Computed values

Calculations on ruthenium at the Σ5 (210)[001] symmetric tilt grain boundary in fcc rhodium (solute concentration at the boundary of 1 atom/0.81 nm²) with PBEsol (remark: only its sign in r2SCAN was checked against measurements) yield a Rice-Wang change in work of separation per solute atom, solute at its most stable site on either fracture surface (negative if embrittling) of 0.00 eV. With RPBE, we obtain for interstitial F at the Σ5 (310)[001] symmetric tilt grain boundary in fluorite CoSi2 (one solute atom per 0.89 nm²) (remark: not checked against measurements; the fracture surfaces are metastable; the host has moments that may be an artifact) a Rice-Wang change in work of separation per solute atom, solute at its most stable site on either fracture surface (negative if embrittling) of -2.30 eV. Calculations on S-doped Σ5 (310)[001] symmetric tilt grain boundary of bcc Mo (solute concentration at the boundary of 1 atom/0.78 nm²) with r2SCAN (remark: only its sign was checked against measurements) yield a Rice-Wang change in work of separation per solute atom, solute at its most stable site on either fracture surface (negative if embrittling) of -2.61 eV and a segregation-induced change in ideal work of fracture per unit area, solute at its most stable site on either fracture surface of -0.53 J/m^2. Calculations on C substituting for Si at the Σ5 (210)[001] symmetric tilt grain boundary in fluorite NiSi2 (one solute atom per 1.30 nm²) with PBEsol (remark: not checked against measurements; the cut leaves faces that lie above the crystal's plain ones) yield a Rice-Wang change in work of separation per solute atom, solute at its most stable site on either fracture surface (negative if embrittling) of -0.03 eV. Calculations on W at the coincidence interface of Ru(0001) with bcc Ta(110) (one solute atom per 0.76 nm², matched at 6:5 surface cells, rotated by 19.5°, Ta strained by 0.2% and -1.8%) with PBEsol (remark: the same calculation in r2SCAN missed its lab check; an idealized interface, with no sites tried inside the Ta; the conductor would break within itself first) yield a Rice-Wang strengthening energy per solute atom (positive = strengthening, negative = embrittling), solute remaining on the Ta surface of 2.37 eV. With PBEsol, we obtain for antimony at the Σ5 (310)[001] symmetric tilt grain boundary in fcc copper (solute concentration at the boundary of 1 atom/0.81 nm²) (remark: only its sign in r2SCAN was checked against measurements) a Rice-Wang change in work of separation per solute atom, solute at its most stable site on either fracture surface (negative if embrittling) of -1.14 eV. With r2SCAN, we obtain for Mo at the (101̄3)[12̄10] symmetric tilt grain boundary of hcp Ru (solute concentration at the boundary of 1 atom/0.67 nm²) (remark: only its sign was checked against measurements; the host has moments that may be an artifact) a ΔW_sep per solute atom (Rice-Wang), as-cleaved solute site, negative for embrittlement of 0.24 eV and a change in work of separation per unit area (solute left in its as-cleaved position) of 0.06 J/m^2. With r2SCAN, we obtain for F at the coincidence interface of Rh(111) with Ta-terminated WC-type TaN(0001) (one solute atom per 1.00 nm², matched at 16:13 surface cells, rotated by 13.9°, TaN strained by 1.5% and 1.5%) (remark: this method missed its lab check; an idealized interface, with no sites tried inside the TaN; the host has moments that may be an artifact; the conductor would break within itself first) a Rice-Wang change in cleavage work per impurity atom (negative when embrittling), impurity left on the TaN side of the cleaved interface of -3.20 eV and a change in Griffith work of interfacial separation due to the solute, per unit area, solute on the TaN free surface after cleavage of -0.51 J/m^2. Calculations on interstitial N at the coherent interface of C54 TiSi2(001) with O-terminated α-quartz SiO2(0001) (0.59 nm² per solute atom, 1:1 coincidence of surface unit cells, 0.1° in-plane rotation, strain in SiO₂ of -2.9% and -3.4%, a-axis shortest and c-axis longest) with r2SCAN (remark: this method missed its lab check; an idealized interface, with no sites tried inside the SiO2; the host has moments that may be an artifact; the conductor would break within itself first; the fracture surfaces are metastable; the bare oxygen-rich face may have a lower form) yield a Rice-Wang change in cleavage work per impurity atom (negative when embrittling), impurity left on the TiSi₂ side of the cleaved interface of 0.27 eV and a change in Griffith work of interfacial separation due to the solute, per unit area, solute on the TiSi₂ free surface after cleavage of 0.07 J/m^2. Calculations on S substituting for Cu at the Σ5 (310)[001] symmetric tilt grain boundary in θ-CuAl2 (one solute atom per 0.91 nm²) with RPBE (remark: not checked against measurements) yield a Rice-Wang change in work of separation per solute atom, solute at its most stable site on either fracture surface (negative if embrittling) of -1.68 eV. With PBEsol, we obtain for Cu located at the Σ5 (001) twist grain boundary of fcc Ir (solute concentration at the boundary of 1 atom/0.74 nm²) (remark: only its sign in r2SCAN was checked against measurements) a ΔW_sep per solute atom (Rice-Wang), as-cleaved solute site, negative for embrittlement of -0.46 eV. With RPBE, we obtain for C at the coincidence interface of Mo(110) with Ru(0001) (one solute atom per 1.05 nm², matched at 15:16 surface cells, rotated by 24.7°, Ru strained by 3% and 0.9%) (remark: the same calculation in r2SCAN missed its lab check; an idealized interface, with no sites tried inside the Ru) a Rice-Wang strengthening energy per solute atom (positive = strengthening, negative = embrittling), solute remaining on the Ru surface of -0.36 eV. With RPBE, we obtain for Ti substituting for Si at the coincidence interface of Si-terminated CoSi2(111) with β-Si3N4(0001) (one solute atom per 0.49 nm², matched at 4:1 surface cells, rotated by 0°, Si3N4 strained by -1.2% and -1.2%) (remark: the same calculation in r2SCAN missed its lab check; an idealized interface, with no sites tried inside the Si3N4; the fracture surfaces are metastable) a Rice-Wang change in cleavage work per impurity atom (negative when embrittling), impurity left on the CoSi₂ side of the cleaved interface of -0.06 eV. Calculations on Cl at the Mo/TiN coincidence phase boundary, (110) plane of Mo against the N-terminated (111) plane of TiN (interfacial solute density of one atom per 0.98 nm², 14:13 surface cells in coincidence at 0.8°, TiN side strained by 0.2% and -2.7%) with PBEsol (remark: the same calculation in r2SCAN missed its lab check; an idealized interface, with no sites tried inside the TiN; the fracture surfaces are metastable) yield a Rice-Wang strengthening energy per solute atom (positive = strengthening, negative = embrittling), solute remaining on the Mo surface of -5.05 eV. Calculations on interstitial N at the coincidence interface of Al3Sc(111) with N-terminated WC-type TaN(0001) (interfacial solute density of one atom per 0.87 nm², 1:4 surface cells in coincidence at 0°, TaN side strained by -1.6% and -1.6%) with RPBE (remark: the same calculation in r2SCAN missed its lab check; an idealized interface, with no sites tried inside the TaN; the conductor would break within itself first; the fracture surfaces are metastable) yield a Rice-Wang change in cleavage work per impurity atom (negative when embrittling), impurity left on the TaN side of the cleaved interface of 0.95 eV. With r2SCAN, we obtain for P at the coincidence interface of Cu(111) with O-terminated α-quartz SiO2(0001) (one solute atom per 0.66 nm², matched at 4:1 surface cells, rotated by 0°, SiO2 strained by 2.8% and 2.8%) (remark: this method missed its lab check; an idealized interface, with no sites tried inside the SiO2; the conductor would break within itself first; the bare oxygen-rich face may have a lower form) a Rice-Wang strengthening energy per solute atom (positive = strengthening, negative = embrittling), solute remaining on the Cu surface of -0.61 eV and a work of separation with solute minus that without, per area (solute on the Cu side of the fracture) of -0.15 J/m^2.